Relaxed structures from a DFT study of Si3H8 adsorbed on Si-terminated C54-TiSi2(111) precovered with 5.9 I per nm²

They can include metastable forms and reference structures, such as a clean host or a free molecule. Learned potentials proposed many of the starting structures, and made any amorphous part.

A slab (H8I8Si51Ti24), relaxed in rev-vdW-DF2 with the first 30 atoms held:
91
Lattice="11.8869 0 0 -3.2621 11.4608 0 0 0 27.5" pbc="T T F"
Si 0.07 2.651 6
Si 6.014 2.651 6
Si 2.945 6.471 6
Si 8.889 6.471 6
Si -0.123 10.292 6
Si 5.82 10.292 6
Si 3.042 1.896 6.934
Si 8.986 1.896 6.934
Si -0.026 5.716 6.934
Si 5.917 5.716 6.934
Si 2.849 9.536 6.934
Si 8.792 9.536 6.934
Ti 5.072 0.384 7.256
Ti 11.016 0.384 7.256
Ti 2.004 4.204 7.256
Ti 7.947 4.204 7.256
Ti -1.065 8.024 7.256
Ti 4.879 8.024 7.256
Ti -0.968 3.448 8.19
Ti 4.975 3.448 8.19
Ti 1.907 7.269 8.19
Ti 7.85 7.269 8.19
Ti -1.162 11.089 8.19
Ti 4.782 11.089 8.19
Si 1.062 1.936 8.512
Si 7.005 1.936 8.512
Si 3.937 5.757 8.512
Si 9.88 5.757 8.512
Si 0.868 9.577 8.512
Si 6.812 9.577 8.512
Si 3.967 1.207 9.44
Si 9.908 1.214 9.445
Si 0.911 5.032 9.441
Si 6.851 5.05 9.432
Si -2.175 8.86 9.428
Si 3.781 8.857 9.436
Si 2.918 3.449 9.728
Si 8.826 3.483 9.719
Si -0.193 7.296 9.71
Si 5.796 7.282 9.721
Si 2.689 11.106 9.71
Si 8.675 11.103 9.726
Si -0.015 2.708 10.501
Si 5.884 2.675 10.503
Si 2.864 6.538 10.495
Si 5.719 10.37 10.505
Si 8.814 6.492 10.642
Si -0.214 10.288 10.634
Ti 1.984 1.132 11.114
Ti 7.936 1.179 11.103
Ti -1.037 4.975 11.087
Ti 4.854 4.957 11.098
Ti 1.845 8.799 11.102
Ti 7.714 8.785 11.097
Ti 4.941 0.341 11.975
Ti 10.926 0.42 11.962
Ti 1.938 4.226 11.973
Ti 7.902 4.259 12.003
Ti -1.169 8.021 11.98
Ti 4.791 8.057 11.963
Si 6.744 6.486 12.147
Si 3.852 2.661 12.209
Si 9.855 2.701 12.206
Si 0.835 6.511 12.21
Si -2.29 10.289 12.154
Si 3.715 10.353 12.236
Si 6.145 2.606 12.845
Si 3.191 6.265 12.836
Si 0.328 2.449 12.851
Si 6.065 10.079 12.852
Si 8.765 6.932 13.249
Si -0.25 10.653 13.241
I 9.124 3.827 14.598
I 0.126 7.559 14.585
I 2.926 11.394 14.681
I 4.402 7.393 14.837
I 7.158 11.323 14.835
I 1.474 3.65 14.877
H 5.633 3.859 15.405
I 8.208 7.428 15.704
I -0.861 11.148 15.681
H 4.394 2.221 16.69
Si 5.337 3.381 16.798
H 7.987 1.579 17.195
H 2.998 5.49 17.467
Si 7.293 2.698 17.903
H 8.24 3.847 18.035
Si 4.311 5.078 18.053
H 5.194 6.281 18.131
H 6.921 2.234 19.274
H 4.069 4.575 19.439

A slab (H8I8Si51Ti24), relaxed in rev-vdW-DF2 with the first 30 atoms held:
91
Lattice="11.8869 0 0 -3.2621 11.4608 0 0 0 27.5" pbc="T T F"
Si 0.07 2.651 6
Si 6.014 2.651 6
Si 2.945 6.471 6
Si 8.889 6.471 6
Si -0.123 10.292 6
Si 5.82 10.292 6
Si 3.042 1.896 6.934
Si 8.986 1.896 6.934
Si -0.026 5.716 6.934
Si 5.917 5.716 6.934
Si 2.849 9.536 6.934
Si 8.792 9.536 6.934
Ti 5.072 0.384 7.256
Ti 11.016 0.384 7.256
Ti 2.004 4.204 7.256
Ti 7.947 4.204 7.256
Ti -1.065 8.024 7.256
Ti 4.879 8.024 7.256
Ti -0.968 3.448 8.19
Ti 4.975 3.448 8.19
Ti 1.907 7.269 8.19
Ti 7.85 7.269 8.19
Ti -1.162 11.089 8.19
Ti 4.782 11.089 8.19
Si 1.062 1.936 8.512
Si 7.005 1.936 8.512
Si 3.937 5.757 8.512
Si 9.88 5.757 8.512
Si 0.868 9.577 8.512
Si 6.812 9.577 8.512
Si 3.962 1.226 9.422
Si 9.929 1.224 9.436
Si -2.184 8.87 9.418
Si 0.905 5.037 9.476
Si 6.845 5.027 9.458
Si 3.79 8.842 9.464
Si 2.93 3.465 9.708
Si 8.827 3.466 9.732
Si -0.181 7.28 9.687
Si 2.68 11.125 9.691
Si 8.661 11.107 9.719
Si 5.814 7.265 9.799
Si -0.039 2.741 10.491
Si 8.78 6.438 10.463
Si 5.76 10.357 10.523
Si 2.89 6.569 10.56
Si -0.243 10.335 10.559
Si 5.937 2.66 10.652
Ti 1.966 1.142 11.106
Ti 7.984 1.163 11.067
Ti 4.879 4.97 11.11
Ti 1.763 8.845 11.095
Ti 7.747 8.751 11.133
Ti -1.037 5.028 11.314
Ti 1.906 4.208 11.928
Ti -1.137 8.097 11.89
Ti 4.979 0.392 11.956
Ti 10.908 0.381 11.974
Ti 7.768 4.206 11.988
Ti 4.711 8.061 11.96
Si 3.848 2.635 12.117
Si -2.269 10.34 12.146
Si 3.73 10.368 12.104
Si 0.931 6.565 12.2
Si 9.778 2.691 12.289
Si 0.271 2.425 12.822
Si 6.433 6.403 12.778
Si 8.749 6.653 12.755
Si 3.332 6.002 12.911
Si 6.078 10.018 12.879
Si -0.038 10.297 13.095
H -0.895 4.864 13.24
Si 5.821 3.112 13.263
H -0.778 8.054 13.683
Si -0.917 6.378 13.818
H 0.74 6.396 13.895
I 6.39 0.153 14.485
I 8.803 3.429 14.668
I 3.396 7.802 14.711
I 1.4 3.536 14.853
I 7.328 11.168 14.863
I 7.008 6.907 15.353
I -0.467 10.558 15.621
I 5.056 3.551 15.685
Si -1.06 6.532 16.195
H 0.356 6.92 16.511
H -1.926 7.718 16.467
H -0.981 3.501 17.33
Si 10.226 4.789 17.649
H 8.748 4.593 17.693
H -1.198 5.251 18.996

A slab (H8I8Si51Ti24), relaxed in rev-vdW-DF2 with the first 30 atoms held:
91
Lattice="11.8869 0 0 -3.2621 11.4608 0 0 0 27.5" pbc="T T F"
Si 0.07 2.651 6
Si 6.014 2.651 6
Si 2.945 6.471 6
Si 8.889 6.471 6
Si -0.123 10.292 6
Si 5.82 10.292 6
Si 3.042 1.896 6.934
Si 8.986 1.896 6.934
Si -0.026 5.716 6.934
Si 5.917 5.716 6.934
Si 2.849 9.536 6.934
Si 8.792 9.536 6.934
Ti 5.072 0.384 7.256
Ti 11.016 0.384 7.256
Ti 2.004 4.204 7.256
Ti 7.947 4.204 7.256
Ti -1.065 8.024 7.256
Ti 4.879 8.024 7.256
Ti -0.968 3.448 8.19
Ti 4.975 3.448 8.19
Ti 1.907 7.269 8.19
Ti 7.85 7.269 8.19
Ti -1.162 11.089 8.19
Ti 4.782 11.089 8.19
Si 1.062 1.936 8.512
Si 7.005 1.936 8.512
Si 3.937 5.757 8.512
Si 9.88 5.757 8.512
Si 0.868 9.577 8.512
Si 6.812 9.577 8.512
Si 3.967 1.207 9.44
Si 9.908 1.214 9.445
Si 0.911 5.032 9.441
Si 6.851 5.05 9.432
Si -2.175 8.86 9.428
Si 3.781 8.857 9.436
Si 2.918 3.449 9.729
Si 8.826 3.483 9.721
Si -0.192 7.296 9.709
Si 5.795 7.283 9.722
Si 2.689 11.106 9.711
Si 8.675 11.103 9.725
Si -0.019 2.706 10.498
Si 5.884 2.676 10.502
Si 2.865 6.539 10.496
Si 5.718 10.369 10.505
Si 8.813 6.492 10.64
Si -0.214 10.288 10.635
Ti 1.982 1.133 11.112
Ti 7.936 1.179 11.103
Ti -1.038 4.975 11.089
Ti 4.855 4.957 11.098
Ti 1.846 8.8 11.102
Ti 7.715 8.785 11.097
Ti 4.941 0.341 11.975
Ti 10.926 0.42 11.96
Ti 1.939 4.226 11.973
Ti 7.9 4.26 12.006
Ti -1.168 8.022 11.977
Ti 4.791 8.057 11.964
Si 6.744 6.488 12.147
Si 3.851 2.661 12.208
Si 9.851 2.701 12.216
Si 0.836 6.512 12.206
Si -2.289 10.29 12.154
Si 3.715 10.355 12.238
Si 0.324 2.451 12.845
Si 6.146 2.601 12.843
Si 3.191 6.265 12.838
Si 6.064 10.081 12.852
Si 8.77 6.924 13.246
Si -0.25 10.658 13.243
I 9.108 3.809 14.609
I 0.13 7.571 14.579
I 2.929 11.409 14.688
I 4.409 7.399 14.838
I 7.173 11.314 14.834
I 1.457 3.651 14.876
H 5.106 3.895 15.343
I 8.221 7.428 15.701
I -0.856 11.158 15.683
Si 5.273 3.435 16.76
H 4.383 2.256 16.98
H 6.693 3.009 16.953
H 2.019 6.322 17.054
H 5.526 6.364 18.02
Si 4.724 5.129 18.292
Si 2.435 5.65 18.322
H 1.633 4.397 18.471
H 2.12 6.56 19.464
H 5.097 4.636 19.657

A slab (H8I8Si51Ti24), relaxed in rev-vdW-DF2 with the first 30 atoms held:
91
Lattice="11.8869 0 0 -3.2621 11.4608 0 0 0 27.5" pbc="T T F"
Si 0.07 2.651 6
Si 6.014 2.651 6
Si 2.945 6.471 6
Si 8.889 6.471 6
Si -0.123 10.292 6
Si 5.82 10.292 6
Si 3.042 1.896 6.934
Si 8.986 1.896 6.934
Si -0.026 5.716 6.934
Si 5.917 5.716 6.934
Si 2.849 9.536 6.934
Si 8.792 9.536 6.934
Ti 5.072 0.384 7.256
Ti 11.016 0.384 7.256
Ti 2.004 4.204 7.256
Ti 7.947 4.204 7.256
Ti -1.065 8.024 7.256
Ti 4.879 8.024 7.256
Ti -0.968 3.448 8.19
Ti 4.975 3.448 8.19
Ti 1.907 7.269 8.19
Ti 7.85 7.269 8.19
Ti -1.162 11.089 8.19
Ti 4.782 11.089 8.19
Si 1.062 1.936 8.512
Si 7.005 1.936 8.512
Si 3.937 5.757 8.512
Si 9.88 5.757 8.512
Si 0.868 9.577 8.512
Si 6.812 9.577 8.512
Si 3.956 1.195 9.433
Si 9.931 1.233 9.429
Si 6.871 5.036 9.425
Si -2.175 8.879 9.419
Si 3.793 8.851 9.446
Si 0.887 5.031 9.453
Si 2.894 3.447 9.701
Si 8.866 3.485 9.734
Si -0.17 7.281 9.718
Si 5.805 7.285 9.719
Si 2.698 11.101 9.695
Si 8.661 11.121 9.732
Si 5.903 2.709 10.486
Si 2.877 6.55 10.495
Si -0.035 2.68 10.575
Si -0.227 10.313 10.58
Si 5.737 10.384 10.564
Si 8.825 6.464 10.681
Ti 7.921 1.201 11.041
Ti 4.88 4.971 11.045
Ti 1.824 8.804 11.116
Ti 7.749 8.808 11.098
Ti 2.012 1.146 11.158
Ti -0.982 4.996 11.324
Ti -1.178 8.113 11.92
Ti 4.985 0.295 11.968
Ti 10.861 0.455 11.954
Ti 1.947 4.13 11.96
Ti 7.809 4.229 11.998
Ti 4.745 8.023 11.962
Si 9.806 2.728 12.148
Si 6.77 6.504 12.137
Si -2.336 10.389 12.146
Si 3.967 2.654 12.247
Si 3.785 10.346 12.192
Si 0.931 6.542 12.313
Si 6.286 2.367 12.823
Si 3.292 6.11 12.827
Si 6.192 9.863 12.897
Si 0.152 2.698 13.099
Si -0.181 10.418 13.138
H -1.165 4.95 13.299
Si 8.571 7.389 13.314
H -0.618 8.165 13.65
Si -1.031 6.458 13.843
H 0.734 6.367 13.925
I 10.078 0.032 14.721
I 3.19 3.567 14.707
I 2.819 11.285 14.705
I 7.463 3.815 14.813
I 4.145 7.54 14.834
I -0.94 10.946 15.53
I -0.375 3.006 15.683
I 7.981 7.921 15.728
Si -0.579 6.568 16.195
H 0.821 6.047 16.307
H -0.503 8.054 16.373
H 8.839 4.798 17.355
Si 9.971 5.611 17.877
H -1.031 4.735 18.706
H 9.431 6.703 18.744

A slab (H8I8Si51Ti24), relaxed in rev-vdW-DF2 with the first 30 atoms held:
91
Lattice="11.8869 0 0 -3.2621 11.4608 0 0 0 27.5" pbc="T T F"
Si 0.07 2.651 6
Si 6.014 2.651 6
Si 2.945 6.471 6
Si 8.889 6.471 6
Si -0.123 10.292 6
Si 5.82 10.292 6
Si 3.042 1.896 6.934
Si 8.986 1.896 6.934
Si -0.026 5.716 6.934
Si 5.917 5.716 6.934
Si 2.849 9.536 6.934
Si 8.792 9.536 6.934
Ti 5.072 0.384 7.256
Ti 11.016 0.384 7.256
Ti 2.004 4.204 7.256
Ti 7.947 4.204 7.256
Ti -1.065 8.024 7.256
Ti 4.879 8.024 7.256
Ti -0.968 3.448 8.19
Ti 4.975 3.448 8.19
Ti 1.907 7.269 8.19
Ti 7.85 7.269 8.19
Ti -1.162 11.089 8.19
Ti 4.782 11.089 8.19
Si 1.062 1.936 8.512
Si 7.005 1.936 8.512
Si 3.937 5.757 8.512
Si 9.88 5.757 8.512
Si 0.868 9.577 8.512
Si 6.812 9.577 8.512
Si 3.968 1.207 9.44
Si 9.908 1.215 9.445
Si 0.911 5.032 9.441
Si 6.851 5.05 9.432
Si -2.175 8.86 9.428
Si 3.781 8.857 9.436
Si 2.919 3.449 9.728
Si 8.826 3.483 9.719
Si -0.193 7.296 9.71
Si 5.796 7.283 9.721
Si 2.689 11.106 9.71
Si 8.675 11.103 9.726
Si -0.016 2.708 10.501
Si 5.884 2.676 10.503
Si 2.863 6.538 10.494
Si 5.719 10.37 10.505
Si 8.814 6.492 10.642
Si -0.214 10.288 10.634
Ti 1.984 1.132 11.113
Ti 7.936 1.18 11.103
Ti -1.037 4.976 11.086
Ti 4.854 4.957 11.098
Ti 1.846 8.799 11.102
Ti 7.714 8.786 11.096
Ti 4.942 0.342 11.975
Ti 10.926 0.42 11.961
Ti 1.938 4.226 11.972
Ti 7.901 4.259 12.003
Ti -1.169 8.021 11.979
Ti 4.791 8.057 11.963
Si 6.744 6.487 12.147
Si 3.852 2.662 12.209
Si 9.855 2.701 12.206
Si 0.835 6.512 12.21
Si -2.29 10.289 12.155
Si 3.716 10.354 12.236
Si 6.145 2.606 12.846
Si 3.19 6.265 12.836
Si 0.328 2.449 12.85
Si 6.066 10.078 12.853
Si 8.764 6.933 13.249
Si -0.249 10.654 13.242
I 9.125 3.828 14.598
I 0.126 7.56 14.585
I 2.929 11.396 14.682
I 4.401 7.395 14.836
I 7.159 11.323 14.835
I 1.472 3.649 14.876
H 5.622 3.874 15.399
I 8.208 7.429 15.704
I -0.861 11.149 15.682
H 4.398 2.22 16.677
Si 5.323 3.393 16.791
H 7.985 1.617 17.212
H 2.958 5.482 17.441
Si 7.282 2.738 17.907
H 8.219 3.896 18.03
Si 4.267 5.076 18.04
H 5.14 6.285 18.137
H 6.909 2.284 19.282
H 4.012 4.562 19.421

A slab (H8I8Si51Ti24), relaxed in rev-vdW-DF2 with the first 30 atoms held:
91
Lattice="11.8869 0 0 -3.2621 11.4608 0 0 0 30" pbc="T T F"
Si 0.07 2.651 6
Si 6.014 2.651 6
Si 2.945 6.471 6
Si 8.889 6.471 6
Si -0.123 10.292 6
Si 5.82 10.292 6
Si 3.042 1.896 6.934
Si 8.986 1.896 6.934
Si -0.026 5.716 6.934
Si 5.917 5.716 6.934
Si 2.849 9.536 6.934
Si 8.792 9.536 6.934
Ti 5.072 0.384 7.256
Ti 11.016 0.384 7.256
Ti 2.004 4.204 7.256
Ti 7.947 4.204 7.256
Ti -1.065 8.024 7.256
Ti 4.879 8.024 7.256
Ti -0.968 3.448 8.19
Ti 4.975 3.448 8.19
Ti 1.907 7.269 8.19
Ti 7.85 7.269 8.19
Ti -1.162 11.089 8.19
Ti 4.782 11.089 8.19
Si 1.062 1.936 8.512
Si 7.005 1.936 8.512
Si 3.937 5.757 8.512
Si 9.88 5.757 8.512
Si 0.868 9.577 8.512
Si 6.812 9.577 8.512
Si 3.972 1.214 9.43
Si 9.933 1.203 9.445
Si 0.913 5.033 9.441
Si 6.849 5.037 9.431
Si -2.166 8.855 9.432
Si 3.807 8.865 9.445
Si 2.922 3.454 9.728
Si 8.825 3.466 9.708
Si -0.186 7.299 9.698
Si 5.803 7.281 9.716
Si 2.684 11.111 9.72
Si 8.681 11.091 9.693
Si -0.006 2.721 10.541
Si 2.898 6.563 10.518
Si 5.728 10.319 10.521
Si 5.935 2.651 10.628
Si 8.801 6.486 10.636
Si -0.209 10.297 10.642
Ti 1.984 1.137 11.082
Ti 7.984 1.154 11.112
Ti -1.043 4.992 11.082
Ti 4.867 4.952 11.101
Ti 1.842 8.808 11.071
Ti 7.728 8.78 11.089
Ti 10.909 0.397 11.852
Ti 4.789 8.053 11.937
Ti 4.953 0.373 11.991
Ti 1.904 4.21 11.986
Ti 7.855 4.2 11.972
Ti -1.161 8.023 11.958
Si 3.863 2.654 12.148
Si 9.882 2.695 12.216
Si 0.869 6.52 12.169
Si 6.749 6.486 12.164
Si -2.295 10.297 12.156
Si 3.68 10.322 12.262
Si 0.362 2.301 12.883
Si 3.25 6.196 12.859
Si 6.057 10.204 12.878
Si 5.916 3.034 13.218
Si 8.787 6.928 13.238
Si -0.286 10.771 13.248
I 0.225 7.714 14.513
I 9.139 3.769 14.581
I 2.902 11.333 14.621
I 1.392 3.717 14.813
I 4.362 7.466 14.816
I 8.226 7.593 15.642
I 5.338 3.54 15.662
I -1.005 11.269 15.657
H 6.169 10.497 16.685
H 10.613 0.93 17.635
Si 6.436 11.251 17.95
H 8.402 0.347 18.445
H 8.798 9.506 19.146
Si 7.405 9.854 19.573
H 6.621 8.581 19.653
H 11.394 0.729 21.617
Si 7.437 10.87 21.688
H 6.036 11.097 22.152
H 8.14 10.012 22.687

A slab (I8Si48Ti24), relaxed in rev-vdW-DF2 with the first 30 atoms held:
80
Lattice="11.8869 0 0 -3.2621 11.4608 0 0 0 27.5" pbc="T T F"
Si 0.07 2.651 6
Si 6.014 2.651 6
Si 2.945 6.471 6
Si 8.889 6.471 6
Si -0.123 10.292 6
Si 5.82 10.292 6
Si 3.042 1.896 6.934
Si 8.986 1.896 6.934
Si -0.026 5.716 6.934
Si 5.917 5.716 6.934
Si 2.849 9.536 6.934
Si 8.792 9.536 6.934
Ti 5.072 0.384 7.256
Ti 11.016 0.384 7.256
Ti 2.004 4.204 7.256
Ti 7.947 4.204 7.256
Ti -1.065 8.024 7.256
Ti 4.879 8.024 7.256
Ti -0.968 3.448 8.19
Ti 4.975 3.448 8.19
Ti 1.907 7.269 8.19
Ti 7.85 7.269 8.19
Ti -1.162 11.089 8.19
Ti 4.782 11.089 8.19
Si 1.062 1.936 8.512
Si 7.005 1.936 8.512
Si 3.937 5.757 8.512
Si 9.88 5.757 8.512
Si 0.868 9.577 8.512
Si 6.812 9.577 8.512
Si 3.968 1.207 9.441
Si 9.907 1.215 9.445
Si 0.91 5.032 9.441
Si 6.851 5.05 9.431
Si -2.174 8.861 9.427
Si 3.781 8.857 9.436
Si 2.917 3.449 9.725
Si 8.827 3.484 9.724
Si -0.192 7.296 9.709
Si 5.795 7.283 9.722
Si 2.69 11.106 9.71
Si 8.674 11.103 9.726
Si -0.023 2.703 10.497
Si 5.886 2.679 10.504
Si 2.863 6.538 10.494
Si 5.719 10.369 10.507
Si 8.815 6.491 10.639
Si -0.214 10.289 10.635
Ti 1.981 1.133 11.113
Ti 7.937 1.18 11.104
Ti -1.037 4.974 11.092
Ti 4.854 4.959 11.095
Ti 1.847 8.8 11.103
Ti 7.716 8.785 11.096
Ti 4.942 0.339 11.973
Ti 10.925 0.423 11.961
Ti 1.94 4.228 11.968
Ti 7.896 4.259 12.01
Ti -1.167 8.023 11.976
Ti 4.792 8.054 11.966
Si 6.747 6.489 12.144
Si 3.854 2.662 12.201
Si 9.849 2.705 12.226
Si 0.836 6.512 12.206
Si -2.289 10.291 12.155
Si 3.717 10.353 12.238
Si 0.319 2.465 12.847
Si 6.147 2.591 12.847
Si 3.19 6.264 12.836
Si 6.068 10.076 12.855
Si 8.773 6.926 13.243
Si -0.25 10.66 13.243
I 9.088 3.804 14.624
I 0.138 7.575 14.577
I 2.932 11.422 14.685
I 7.175 11.319 14.831
I 1.487 3.654 14.872
I 4.418 7.346 14.851
I 8.239 7.458 15.691
I -0.846 11.167 15.683
